According to DD-PBE0, MgCaPH in R$\bar{3}$m, #166 (+2% biaxial (0001) strain at constant perpendicular cell length) has a computed band gap E$_{g}$ of 2.12 eV. According to DFT-LDA, MoCu$_{2}$Se$_{4}$ in Aem2, #39 has a computed band gap E$_{g}$ of 0.00 eV. At the HSE06 hybrid DFT level, SrBaGeS$_{4}$ in P2$_{1}$/m, #11 (-2.4% [100] uniaxial strain, lateral dimensions fixed) shows a computed band gap E$_{g}$ of 3.66 eV. According to DFT (PBEsol), Mo$_{4}$MgCa$_{3}$O$_{16}$ in C2, #5 (+4.5% [001]/[010] shear strain) has a computed band gap E$_{g}$ of 2.85 eV. At the rev-vdW-DF2 level, MoTaTe$_{4}$ in Amm2, #38 shows a computed band gap E$_{g}$ of 0.00 eV. At the HSE06+D3(BJ) level, C$_{2}$H$_{6}$Br$_{5}$SeTa in Cmc2$_{1}$, #36 (-0.8% (100) biaxial strain) shows a computed band gap E$_{g}$ of 2.87 eV. At the DFT (PBEsol) level, Al$_{5}$InNAs$_{5}$ in Pmm2, #25 shows a computed band gap E$_{g}$ of 0.66 eV. Measurements on unstrained NbCuO3 (C2/m) find a band gap of 2.0 eV (approximate value). At the GW (G0W0@r2SCAN) level, NbCuO$_{3}$ in P2$_{1}$/c, #14 (+1% (001) biaxial strain) shows a computed band gap E$_{g}$ of 1.30 eV. According to RS-DDH, CdNaI$_{3}$ in R$\bar{3}$, #148 (+1% (0001) biaxial strain) has a computed band gap E$_{g}$ of 3.76 eV. According to r2SCAN+SOC, La3Au2 in I4/mmm has a computed band gap E$_{g}$ of 0.00 eV. At the HSE03 level, WC$_{2}$ in R$\bar{3}$m, #166 shows a computed band gap E$_{g}$ of 0.00 eV. According to HSE06 hybrid DFT, SnCd$_{3}$S$_{3}$Se in P4/mmm, #123 has a computed band gap E$_{g}$ of 0.00 eV. According to r2SCAN meta-GGA, MgTe$_{2}$ in R$\bar{3}$m, #166 has a computed band gap E$_{g}$ of 0.00 eV. According to DD-PBE0, SnGe3O6 in R3 has a computed band gap E$_{g}$ of 4.41 eV. According to DFT (PBEsol), Hg$_{2}$Zn$_{3}$MgTe$_{6}$ in C2, #5 has a computed band gap E$_{g}$ of 0.62 eV. At the r2SCAN meta-GGA level, InAl$_{5}$P$_{2}$As$_{4}$ in P3m1, #156 ([1$\bar{1}$00] axis strained uniaxially by -1%) shows a computed band gap E$_{g}$ of 0.98 eV. According to HSE03, Ni2N in Pbcn has a computed band gap E$_{g}$ of 0.00 eV. According to HSE06+D3(BJ), SnZrHf$_{2}$S$_{8}$ in P1, #1 has a computed band gap E$_{g}$ of 1.48 eV. At the HSE06+D3 level, Sn$_{2}$As$_{2}$Se$_{5}$ in P$\bar{3}$m1, #164 (+1.5% [1$\bar{1}$00]/[0001] shear strain) shows a computed band gap E$_{g}$ of 0.32 eV. According to sX-LDA, HfPbS$_{3}$ in Pnma, #62 has a computed band gap E$_{g}$ of 1.12 eV. According to HSE06 hybrid DFT, ZnNa$_{2}$SiTe$_{4}$ in I$\bar{4}$, #82 (remark: doubtful: it relaxed to a cell whose proportions differ from the given one's by over 8%) has a computed band gap E$_{g}$ of 2.55 eV. Measurements on unstrained AuV3 (A15, Pm-3n) find a band gap of 0 eV (a metal, no gap). At the BLYP level, A15 AuV$_{3}$ ([110] axis strained uniaxially by +2%) shows a computed band gap E$_{g}$ of 0.00 eV. Experimentally, unstrained SrSnO3 (orthorhombic perovskite, Pnma) has a band gap of 4.27 eV (indirect). According to r2SCAN meta-GGA, SrSnO3 in Imma (+2.4% uniaxial strain along [010]) has a computed band gap E$_{g}$ of 2.37 eV. At the DFT-LDA level, SnCs$_{2}$H$_{5}$F in I4mm, #107 (same cell size and shape as Rb$_{2}$SnH$_{5}$F) shows a computed band gap E$_{g}$ of 1.89 eV.